## quartz (silicon dioxide) (P3₂21), Nb_Si center, charge 0, spin 1/2, about C2 symmetry, nucleus: O with 2 Si at 1.61 Å, 4.26 Å from the atom with the most spin, mean of 2 alike
DFT-HSE06 results
isotropic ¹⁷O HFCC: -0.53 MHz
anisotropic part b of the ¹⁷O hyperfine interaction (A∥ = a_iso + 2b): -0.14 MHz
e²qQ/h for ¹⁷O: -5.04 MHz
electric field gradient asymmetry parameter: 0.36
N↑ − N↓ in the atom's Voronoi cell: 0.000 electrons

## monoclinic HfO2 (P21/c), Si on Hf's site next to interstitial O, charge +1, spin 1/2, about C1 symmetry, nucleus: O with 1 O at 1.32 Å and 2 Hf at 2.20 to 2.53 Å, 1.32 Å from the atom with the most spin
r2SCAN on HSE06 geometries results
remark: in a test radical the isotropic part was over 25% off the all-electron value
isotropic ¹⁷O HFCC: -40.1 MHz
anisotropic part b of the ¹⁷O hyperfine interaction (A∥ = a_iso + 2b): -56.9 MHz